Computed values

Q: What does DFT (r2SCAN) give for a neutral Na monovacancy (V(Na)) in Au1 Na1 Pb1 Te2 (space group P-1) (30-atom cell, μ_i = μ_i(pure element))?
A: The defect formation energy is 2.50 eV.

Q: What does DFT (r2SCAN) give for neutral Fe on the Rh site (Fe(Rh)) in Au1 Fe2 Rh1 (space group P4/mmm) (32-atom cell, μ_i = μ_i(pure element)) (remark: doubtful: the cells may differ in a second way, such as a distortion that only some of them made, so their differences needn't come from the stated change)?
A: The defect formation energy is 0.56 eV.

Task: estimate the MACE-MPA-0 (machine-learned potential) result for neutral Cr on the Mo site (Cr(Mo)) in Cr1 Hf2 Mo3 (space group R-3m) (24-atom cell, μ_i = μ_i(pure element)).
Answer: defect formation energy 0.10 eV

Q: What does DFT-PBEsol give for a neutral Mo monovacancy (V(Mo)) (site 3 of 5) in Ge3 Mo12 Pt1 (space group Pmmm) (32-atom cell, μ_i = μ_i(pure element))?
A: The defect formation energy is 2.75 eV.

Task: estimate the PET-OMat-S (machine-learned potential) result for a neutral H monovacancy (V(H)) in H1 Pd3 Tl1 (space group Pm-3m) (40-atom cell, μ_i = μ_i(pure element)).
Answer: defect formation energy 0.43 eV

Q: What does DFT (r2SCAN) give for a neutral Cr monovacancy (V(Cr)) (site 1 of 2) in Cr2 N5 Ti1 W2 (space group P3m1) (40-atom cell, μ_i = μ_i(pure element)) (remark: doubtful: the cells may be in different spin or electronic states, so their differences needn't come from the stated change)?
A: The defect formation energy is -3.76 eV.

Q: What does SevenNet-0 (machine-learned potential) give for a neutral La vacancy (site 3 of 4) in La2BiO5 (space group C2) (32-atom cell, from the pure elements)?
A: The defect formation energy is 11.19 eV.

Task: estimate the hybrid DFT (HSE06) result for a neutral Se monovacancy (V(Se)) (site 3 of 4) in Sb1 Se2 Tl1 (space group P1) (32-atom cell, μ_i = μ_i(pure element)) (remark: doubtful: it includes the strain energy of another functional's geometry).
Answer: defect formation energy 1.31 eV

Task: estimate the MS0 result for a neutral Y monovacancy (V(Y)) (next to 2 As, 3 Bi and 1 Sb) in As2 Bi3 Sb1 Y6 (space group P-1) (36-atom cell, μ_i = μ_i(pure element)) (remark: doubtful: it includes the strain energy of another functional's geometry).
Answer: defect formation energy 4.62 eV

Task: estimate the hybrid DFT (HSE06) result for neutral Ag on the Li site (Ag(Li)) in Ag1 Li1 O4 Sr2 (space group P4/mmm) (32-atom cell, μ_i = μ_i(pure element)) (remark: doubtful: it includes the strain energy of another functional's geometry).
Answer: defect formation energy 3.53 eV

Q: What does hybrid DFT (HSE06) give for neutral Ge on the vanadium site (Ge(V)) (site 1 of 5) in Ge3 Ru1 V12 (space group Pmmm) (32-atom cell, μ_i = μ_i(pure element)) (remark: doubtful: it includes the strain energy of another functional's geometry)?
A: The defect formation energy is 0.16 eV.

Q: What does optB88-vdW give for a neutral Au monovacancy (V(Au)) (next to 3 In and 6 Sc) in Au1 In1 Sc1 (space group P-62m) (27-atom cell, μ_i = μ_i(pure element)) (remark: doubtful: it includes the strain energy of another functional's geometry)?
A: The defect formation energy is 2.00 eV.

Q: What does PET-MAD-S 1.6 (machine-learned potential) give for a neutral Zr monovacancy (V(Zr)) in a sheet of Te3 Zr1 (32-atom cell, Te-rich growth conditions)?
A: The defect formation energy is 1.14 eV.

Q: What does PET-OMat-S (machine-learned potential) give for neutral interstitial Zr (Zr(i)) in Ir3 Pt1 Si4 Zr2 (space group P-4m2) (30-atom cell, μ_i = μ_i(pure element))?
A: The defect formation energy is 4.51 eV.

Q: What does DFT-PBEsol give for neutral Te on the Hg site (Te(Hg)) (site 2 of 4) in Cd3 Hg4 Te8 Zn1 (space group Pm) (32-atom cell, μ_i = μ_i(pure element))?
A: The defect formation energy is 1.59 eV.

Task: estimate the MACE-MPA-0 (machine-learned potential) result for a neutral Cu monovacancy (V(Cu)) in Cu1 Rh2 Sr3 (space group R-3c) (24-atom cell, μ_i = μ_i(pure element)).
Answer: defect formation energy 0.61 eV